Computed values

WAl2O6 (#162) was studied in r2SCAN, where its calculated E_gap equals 2.82 eV. CdSiN2 (#33) was studied in HSE06+D3, where its E_f equals -0.72 eV atom⁻¹. Within PBEsol ΔSCF, Al4Gd3SiO11N (#22) (site: Gd4) is found to have a Stokes shift of Ce(III) luminescence of 0.37 eV. SnAl2Te (#122) was studied in r²SCAN+rVV10, where its volume per atom equals 30.0 Å³/atom. Within r2SCAN, the (110) surface of ZnGa2GeAs4 (I-4) (remark: may be polar) is found to have a surface energy σ of 0.75 J/m2. The (0001) face of ZrHf4Pb5O15 (#148) was studied in r2SCAN, where its surface energy σ equals 0.04 J/m2. TiAlSi (Fdd2) was studied in r2SCAN, where its calculated density equals 3.75 g/cm^3, its E_hull (compound itself excluded from the hull) equals 191 meV/atom, its cohesive energy equals 4.68 eV atom⁻¹ and its D(EF) equals 0.68 per eV per atom. BaNi2Co2O8 (P2/m) was studied in r²SCAN+U+rVV10, where its volume per atom equals 12.9 Å³/atom. TaAlCaO5 (#14) was studied in r2SCAN, where its calculated E_gap equals 4.48 eV. SnZnCs2Se4 (#13) was studied in r²SCAN+rVV10, where its net magnetization equals 0.00 μB per atom. Within r2SCAN, La2MgNi2 (P4/mbm) is found to have a volume per atom of 22.7 Å³/atom. Ca16AuTi15O46(O2) (P1) was studied in r²SCANh, where its E_f equals -3.30 eV atom⁻¹. Cr11O15Cl3 (#148) was studied in r²SCAN+U+rVV10, where its calculated Eg (direct) equals 2.28 eV. The (131) face of CoPrGe2 (#63) was studied in r2SCAN, where its surface energy σ equals 1.11 J/m2. Within r2SCAN, the (0001) face of SnPt3 (#187) is found to have a surface energy σ of 1.14 J/m2. A copper interstitial defect in In17Li3N18 (#8) was studied in r2SCAN, where its relaxation volume of one Cu interstitial equals 15.5 Å3 and its change in total magnetic moment of the cell on adding one Cu atom equals 0.00 μB.